First-principles data

compound; symmetry; case; experiment; theory; result
BiGeLa (010) surface; Cmcm, #63; -; -; r2SCAN+rVV10; surface energy per unit area 0.9 J/m²
Li2ZnGe3; P3m1; -; -; r2SCAN+rVV10; "shear modulus G 33 GPa; modulus of elasticity in tension 84 GPa"
BaGa2O8Si2; C2/c, #15; -; -; HSE06; calculated electronic band gap 6.0 eV
BaZn2Sb2; Pnma; -; -; r2SCAN; E_f -0.7 eV atom⁻¹
V6GeSi; Pm-3; (221) surface; -; r2SCAN; vacuum work function 4.1 eV
O9Sr2Ta5 (101) surface; P4/mmm, #123; -; -; r2SCAN; surface energy per unit area 1.7 J/m²
211 MAX phase vanadium aluminium carbide; -; species: O2; -; r2SCAN; "exothermicity of the O2 uptake reaction 10.17 eV per molecule; O2 uptake by weight in the first reaction step 17.0 %"
Al5CuMo2 (100) surface; P4/mmm, #123; -; -; r2SCAN; surface energy per unit area 2.2 J/m²
CdZn4Te4Se; Imm2; Ga on Zn's site; -; the study of a defect (r2SCAN+rVV10, against HSE06's band edges); "formation energy of the defect with the Fermi level at mid-gap, under growth conditions that favour it 0.38 eV; defect formation energy at mid-gap on the lowest-energy site under the most favorable growth conditions 0.35 eV"
F7HfY; P21, #4; -; -; DD-RSH-CAM with spin-orbit coupling; calculated electronic band gap 13.6 eV
La2N3W; C2/m, #12; -; -; r2SCAN; "calculated density 8.90 g/cm^3; E_compound − E_competing phases 52 meV/atom; cohesion energy 6.33 eV atom⁻¹; DOS at the Fermi level 0.23 per eV per atom"
HfO4Sn; Cmmm, #65; -; -; HSE06; calculated electronic band gap 4.2 eV
YFe2Si2; I4/mmm; -; -; r2SCAN; "E_surf for the lowest-energy termination of the most easily formed face 1.39 J/m²; work function ϕ of the energetically favoured termination of the easiest-to-form crystal face 2.60 eV"
CoFe14Mn; Cmmm, #65; -; -; r2SCAN; bulk modulus B_0 170 GPa
strontium metaborate; Pbcn, #60; -; -; HSE06; magnetic moment per atom 0.0 Bohr magnetons per atom
GaInS3; Cmc21, #36; -; -; r2SCAN+rVV10; "shear modulus G 18 GPa; modulus of elasticity in tension 48 GPa"
La3MgO (111) surface; Pm-3m, #221; -; -; r2SCAN+rVV10; surface energy per unit area 1.1 J/m²
O8P2SrZr; P-1, #2; -; -; r2SCAN+rVV10; bulk modulus B_0 75 GPa
NiSb2Ti4; I4/mcm, #140; -; -; r2SCAN; "shear modulus G 60 GPa; modulus of elasticity in tension 149 GPa"
magnesium germanium diarsenide; I-42d, #122; -; -; r2SCAN+rVV10; "elongation of the equilibrium crystal shape 1; equilibrium crystal shape (ECS) flatness 1.03; area fraction of the dominant facet family in the Wulff shape 44 %; ⟨γ⟩_Wulff 0.822 J/m²; E_f of a 5 nm nanoparticle -0.186 eV atom⁻¹; sphericity Ψ of the equilibrium particle shape 0.94"
tin hexaselenohypodiphosphate; P21/c, #14; -; band gap 1.73 eV (single crystal); HSE06; calculated minimum direct band gap 1.88 eV
La3Si3Zn (130) surface; Cmcm, #63; -; -; r2SCAN; vacuum work function 3.2 eV
yttrium digermanate; P43212, #96; -; -; r2SCAN; "calculated density 5.01 g/cm^3; E_compound − E_competing phases 8 meV/atom; cohesion energy 6.11 eV atom⁻¹"
Fe5Ni3; Cmmm; neutral Fe vacancy, Fe-rich; -; r2SCAN; formation enthalpy 1.6 eV